DFT results

Compound; Symmetry; Method; Calculated minimum direct band gap [eV]
AlBP2; P3m1; PBEsol; 1.217